Computed values

1. Rh₂AgSn₂, (100)-cut slab, ~11 Å thick, indexed on the ordered crystal's axes, outermost Rh replaced by Pd: DFT (LDA) density of states within about 0.2 eV of the Fermi level 0.518 states/eV per atom
2. La4SbP2Se [P2/m], neutral O interstitial, 32-atom cell, from the pure elements: hybrid DFT (HSE06) (remark: doubtful: it includes the strain energy of another functional's geometry) defect formation energy -3.21 eV
3. Hf2Nb4CN5 [P3m1], neutral Nb vacancy (site 4 of 4), 48-atom cell, from the pure elements: r2SCAN+SOC (remark: doubtful: it includes the strain energy of another functional's geometry) defect formation energy 2.61 eV
4. NbVI₆ [P-31m]: r2SCAN+D3(BJ) lattice constant a 7.153 Å, lattice constant c 6.522 Å
5. Cd2Hg3S3Se2 [Imm2], As substituting for Se (site 2 of 2), 1 in 6: TM (remark: doubtful: it includes the strain energy of another functional's geometry) substitution energy 1.70 eV
6. Cs2Hg2Br2I3Cl [Pm]: GAM volume 48.9 Å³ per atom
7. TaIr, (101)-cut slab, thickness ≈ 11 Å, indexed as {210} in the underlying cubic cell, Pd substituted for the outermost Ir: DFT (LDA) work function 4.55 eV
8. Fe₄NiAl₅(110) [P4/mmm], 6.1 Å thin film: BEEF-vdW work function 4.89 eV
9. InGa₆P₂As₅ [Imm2], point defect V_Ga× (site 5 of 6), 28-atom host supercell, chemical potentials taken from the elemental phases: optB88-vdW (remark: doubtful: the cell isn't fully relaxed) defect formation energy 3.50 eV
10. Ba₃ScTi₂O₉ [P-3m1]: DFT (r2SCAN) lattice constant a 5.736 Å, lattice constant c 7.038 Å
11. monoclinic manganese metagermanate(001), 10.3 Å thin film: DFT (LDA) (remark: not the ground state; doubtful: it includes the strain energy of another functional's geometry) surface energy 1.28 J/m²
12. Ag12InSn2 [I4/m]: DFT (LDA) (remark: doubtful: it includes the strain energy of another functional's geometry) energy of formation 0.01 eV per atom
13. Sc₄Ir₂Rh [R-3m]: PET-OMat-S (machine-learned potential) volume 18.9 Å³ per atom
14. Fe₃SnC [Pm-3m], point defect Pb_Sn, sublattice concentration 1/8: hybrid DFT (HSE06) density of states within about 0.4 eV of the Fermi level 0.299 states/eV per atom, spin polarisation near the Fermi level -72.73 %, net spin moment of the cell 68.69 μB, largest spin moment on one atom 2.938 μB
15. Cd₂HgS₃(100) [Cmc2₁], 6.2 Å thin film: hybrid DFT (HSE06) mean distance to the nearest neighbour 2.491 Å, distance between the film's outermost nuclei 4.459 Å, shortest distance between two atoms 2.466 Å
16. ordered Hg₀.₅Zn₀.₅Te [I-42d], point defect Bi_Te, sublattice concentration 1/16: DFT (r2SCAN) lattice constant a 6.326 Å, lattice constant c 12.75 Å, mean distance from the doped site to its 4 nearest neighbours 2.758 Å, change in volume per atom 0.348 %
17. CsK2Sb [Fm-3m]: hybrid DFT (HSE06) theoretical smallest direct gap 1.530 eV [measured: band gap 1.0 eV (cubic, AlCu2Mn type, p-type)]
18. Ti₂PdSi₂ [C2/m], point defect Sn_Si (next to 3 Pd, 1 Si and 5 Ti), sublattice concentration 1/12: DFT-PBEsol substitution energy 2.05 eV
19. Sr₆Pt₂Au(11-20) [P-31m], 3.7 Å thin film: hybrid DFT (HSE06) theoretical band gap 0.00 eV
20. PtPd3In4 [R3], Co substituting for Pd, 1 in 12: DFT (r2SCAN) (remark: doubtful) density of states within about 0.4 eV of the Fermi level 0.249 states/eV per atom
21. ScAgCuIn [F-43m]: DFT-PBEsol energy of formation -0.33 eV per atom
22. TaNi3, (0001) film, about 13 Å thick, with Co for the outermost Ni: PBEsol+DMFT largest lasting moment of a d shell in the paramagnet 0.363 μB, largest instantaneous moment of a d shell 1.466 μB, mass enhancement of the quasiparticles 1.551
23. CaZn₄Ge₃ [P4/mmm], point defect V_Ca×, 32-atom host supercell, chemical potentials taken from the elemental phases: DFT-PBEsol defect formation energy 2.30 eV
24. VRuAg₂(100) [P4/nmm], 8.8 Å thin film: hybrid DFT (HSE06) (remark: doubtful: it includes the strain energy of another functional's geometry) surface energy 1.74 J/m²
25. YCoSi [P4/nmm]: DFT-PBEsol (remark: without LO-TO splitting) top optical phonon 367 cm⁻¹
26. BaMg₂AgZn(100) [I4mm], 6.8 Å thin film: r2SCAN+SOC (remark: doubtful) density of states within about 0.2 eV of the Fermi level 0.741 states/eV per atom
27. Li₄SrBi₂(11-20) [R-3m], 4.8 Å thin film: DFT-PBEsol theoretical band gap 0.67 eV
28. RuCo₆(10-11) [R-3], 4.1 Å thin film: hybrid DFT (HSE06) (remark: doubtful) work function 3.81 eV
29. Na₂Li₂PbSb₂(0001) [R-3m], 8.4 Å thin film: DFT (r2SCAN) ionization potential 2.68 eV
30. skutterudite BaPt₄Ge₁₂, point defect Zn_Pt, sublattice concentration 1/8: DFT (r2SCAN) lattice constant a 8.728 Å, mean distance from the doped site to its 6 nearest neighbours 2.592 Å, change in volume per atom 0.342 %
31. RhIn₂(111) [Fm-3m], 14.5 Å thin film: DFT (r2SCAN) theoretical band gap 0.00 eV
32. Nb₂AuC [R-3m]: HSEsol density of states within about 0.4 eV of the Fermi level 0.401 states/eV per atom